DFT results

According to DFT (PBEsol), As2K(110) surface in No. 12 (13.7 Å thin film) has an ionization potential (IP) of 3.94 eV.